transition-state theory on rev-vdW-DF2//r²SCAN+rVV10 run on a-SiO₂ with a surface OH coverage of 4.1 per nm², MoO2Cl2 adsorbed on a full inhibitor layer of butanoic acid (bound by nPrCOOH + OH* → C4H7O2* + H2O; 3.4 per nm²), less one molecule per cell,, 1.45 nm² surface unit cell, gas-phase pressure of 10 Pa (remark: not checked against measurements; one patch of a glass that a learned potential made; the slab has a lower form; with estimated vibrations) finished: log10 of the equilibrium fractional coverage by the intact molecule, ignoring reactions (400 °C) = -9.1